Calculations on orthorhombic MgCdO2 (#59) with r2SCAN meta-GGA yield a static dielectric constant of 19. With r2SCAN+U, we obtain for triclinic SrCr2(P2O7)2 (#2) a P–O nearest-neighbor distance of 1.49 Å, a Cr–O nearest-neighbor distance of 1.94 Å and a Sr–O nearest-neighbor distance of 2.47 Å. With r2SCAN meta-GGA, we obtain for orthorhombic calcium gallate (CaGa2O4) (#33) (remark: without LO-TO splitting) an ω_max(Γ) of 764 cm-1. With HSE06 hybrid DFT, we obtain for Aurivillius-phase barium bismuth niobate an electronic dielectric constant of 5.55, a refraction index of 2.36, a birefringence of 0.101, a reflectance in the transparent region below the gap of 0.163 and an α_e of 27.6 Å³ per formula unit.